Compound, System, Theory, Remark, Energy barrier from the adsorbed state [eV], Transition state energy with respect to the separated reactants [eV], Reverse barrier from the adsorbed products [eV], Largest cumulative energy rise from any state to a later one on the reaction and desorption pathway [eV]
a-SiO₂ with 4.1 F/nm², "ligand transfer F* + AlCl3 → Cl* + AlFCl2, which hands Cl to a top Si atom (originally bonded to 3 O and 1 F), lateral cell area of 1.45 nm²", HSE06-D3(BJ)//r2SCAN+rVV10, "r2SCAN+rVV10 missed its lab check on barriers; a higher saddle may lie on the way; one patch of a glass that a learned potential made; the surface is metastable, as it has a lower form", 1.11, 0.17, 0.85, 1.25